With DFT-r2SCAN, we obtain for rhombohedral Cu₂Sn₃ (space group R3̄c) a V/N of 21.0 Å^3/atom. With DFT-r2SCAN, we obtain for monoclinic ordered Mg₀.₅Cd₀.₅S(010) (space group Cm) (4.1 Å film) a surface energy per unit area of 0.49 J m-2. With r2SCAN+SOC, we obtain for Cd substituting for Mg in Mg2Rh (space group I4/mcm) (1 in 16) a DOS near E_F (about ±0.4 eV) of 0.390 states/eV per atom. Calculations on orthorhombic Cu₃Au₅In (space group Imm2) with DFT-HSE06 yield a V/N of 16.2 Å^3/atom. With BEEF-vdW, we obtain for hexagonal Mg₃La₃PdIn₂(101̄0) (space group P6̄2m) (6.6 Å film) (remark: doubtful) a DOS near E_F (about ±0.2 eV) of 1.465 states/eV per atom. Calculations on In-site Pb in hexagonal LaZnIn (space group P6₃mc) (1 in 8) with DFT-r2SCAN yield a substitution energy of 0.04 eV. Calculations on Pb substituting for Hf in CrHfCN (space group P4/mmm) (1 in 8) with HISS yield a total spin moment per cell of 0.000 Bohr magnetons and a maximum atom-resolved spin moment of 2.688 Bohr magnetons. Calculations on tetragonal Cs₄RuO₄(001) (space group I4/m) (8.8 Å film) with HSEsol (remark: not the ground state) yield a magnetic moment of 0.22 Bohr magnetons per atom. Calculations on a neutral vanadium vacancy (site 1 of 2) in trigonal HfNb₃V₂N₆ (space group P3m1) (48-atom cell, from the pure elements) with r2SCAN+D3(BJ)-ATM+SOC yield a formation energy of 3.31 eV. Calculations on a neutral H interstitial in trigonal ZrTiSnS₆ (space group P3m1) (36-atom cell, from the pure elements) with PET-OMat-S (machine-learned potential) (remark: doubtful: it includes the strain energy of another functional's geometry) yield a formation energy of 1.39 eV. With DFT-PBEsol, we obtain for tetragonal HfRuPdGa (space group I4̄m2) a DOS near E_F (about ±0.4 eV) of 0.309 states/eV per atom. With DFT-r2SCAN, we obtain for tetragonal Ta₈Ni(110) (space group I4/mmm) (13.5 Å film) a mean distance to the closest neighbouring atom of 2.746 Å, a film thickness measured between the outermost atomic centers of 11.18 Å and a minimum nearest-neighbour distance of 2.635 Å. With DFT-r2SCAN, we obtain for tetragonal Sn₂HgS₃(100) (space group I4/mmm) (8.1 Å film) a surface energy per unit area of 0.04 J m-2. With SevenNet-0+D3(BJ) (machine-learned potential), we obtain for monoclinic InSb₂S₄F (space group C2/m) a G_H of 16.92 GPa, a VRH Young's modulus of 44.30 GPa and a polycrystalline Poisson's ratio ν (Hill average) of 0.309. With HSE06+BSE, we obtain for orthorhombic BaMgO₂(001) (space group Pnma) (6.0 Å film) a binding energy E_bind of the lowest momentum-direct exciton of 1.293 eV and a lowest bright exciton energy of 2.902 eV. Calculations on tetragonal NiCu₄Al₅(101) (space group P4/mmm) (5.8 Å film) with DFT-r2SCAN yield a WF of 4.31 eV.